First-principles data

## barium tetragermanate-type BaSi4O9 in P321, No. 150, O_{i}
r2SCAN with HSE06 band edges results
transition level ε(1−/2−) measured down from the CBM: 1.89 eV

## AuRhTi2 in P4/mmm, No. 123, recoil-free γ-ray resonance absorption by gold-197
r2SCAN results
quadrupolar splitting for Au: -0.70 mm/s
electric field gradient V_zz at Au: -6.58 ×10²¹ V/m²
quadrupole asymmetry parameter for gold: 0.00

## lithium ditungstate (Li2W2O7) in P-1, No. 2, Ta_{W}, Wyckoff position 2i (0.19, 0.95, 0.84), at the chemical potential limit that most favours the defect
r2SCAN with HSE06 band edges results
remark: further charges may be stable
defect formation enthalpy with the Fermi energy at midgap: 1.09 eV

## PtNi3Y4 in Pm, No. 6
r2SCAN results
electric field gradient V_zz at Pt: 16.4 ×10²¹ V/m²
quadrupole asymmetry parameter for platinum: 0.55

## Ti2CN in P4/mmm
r2SCAN results
Cv (T = 50 K): 2.8 J/(mol K)

## platinum disulfide (PtS2) in R-3m, No. 166, V_{Pt}
HSE06 results
remark: further charges may be stable
transition level ε(1+/0) measured from the VBM: 0.44 eV
donor ionization energy (1+/0): 1.63 eV
acceptor ionization energy (0/1−): 1.65 eV
transition level ε(0/1−) measured down from the CBM: 0.42 eV
transition level ε(1−/2−) measured from the VBM: 1.83 eV
transition level ε(1−/2−) measured down from the CBM: 0.24 eV

## Ru2MoV3 in P4/mmm, No. 123
r2SCAN with spin–orbit coupling results
μ_orb of Ru (spins ∥ a): 0.009 μ_B

## IrAs3 in Im-3, at 600 K
r2SCAN results
percentage of the inverse lifetime of heat-carrying phonons due to four-phonon collisions: 4

## PtRh2Ni6 in C2/m, No. 12
r2SCAN results
electric field gradient V_zz at Pt: 5.70 ×10²¹ V/m²
quadrupole asymmetry parameter for platinum: 0.44

## CuAg2Br6 in P2_1/c, No. 14
HSE06 results
max. abs. magnetic moment per Cu atom (within atomic spheres): 0.56 μ_B

## Ga5Fe2Zr4 in P2/m, No. 10
r2SCAN with spin–orbit coupling results
Fe orbital moment for magnetization along the b axis: 0.049 μ_B
Fe orbital moment for magnetization along [1 0 0.21]: 0.046 μ_B

## IrOsGdSi2 in I-4m2, No. 119, recoil-free γ-ray resonance absorption by iridium-193
r2SCAN results
quadrupolar splitting for Ir: 1.76 mm/s
electric field gradient V_zz at Ir: 11.4 ×10²¹ V/m²
quadrupole asymmetry parameter for iridium: 0.00

## GdIrCu in Imma
r2SCAN results
electric field gradient V_zz at Gd: -0.82 ×10²¹ V/m²
Gd NQCC (absolute value): 25.1 MHz
highest nuclear quadrupole resonance frequency of gadolinium: 12.7 MHz
electric field gradient V_zz at Ir: -31.4 ×10²¹ V/m²
quadrupole asymmetry parameter for iridium: 0.55

## Na(NO3)2(O2) in P-1
r2SCAN+rVV10 shifted to the HSE06 gap results
zero-frequency electronic refractive index: 2.58

## AuLaSb2 in P4/nmm, No. 129, p-type conduction
r2SCAN with spin–orbit coupling results
remark: The undoped crystal's own electrons and holes change the coefficient by 10 μV/K or more up to 10²¹ per cm³ at 300 K, up to 10²¹ at 600 K and up to 10²¹ at 900 K, and the second set's often at heavier doping and lower temperature too. Those values, of which some even have their sign reversed, hang on the overlap, and on giving electrons and holes the same relaxation time. r2SCAN can close a real gap. HSE06 gives these bands no gap
thermopower S with 1e+20 carriers/cm³ at 900 K: -25 μV K⁻¹

## Li3TbBi2S6 in C2/m
HSE06 results
remark: 4f levels left out
calculated band-gap energy (incl. SOC): 1.98 eV
calculated SOC-corrected minimum direct gap: 2.34 eV